Simulation summary

Within r²SCAN+rVV10, SiH2 precursor or reactant on an unpassivated α-Al2O3(0001) surface (non-dissociative adsorption, θ = 0.73 nm⁻²) (remark: at best metastable, as a reacted form is lower in r2SCAN+rVV10) is found to have a distortion energy of the surface on adsorption of 1.17 eV, an adsorbate deformation energy of 0.13 eV, an E_int between the deformed adsorbate and surface of -3.81 eV, a nonlocal vdW term of the adsorption energy of -0.19 eV, a ZPE change on adsorption of 0.17 eV and a highest normal-mode wavenumber of the adsorbate in the harmonic approximation of 2199 cm-1.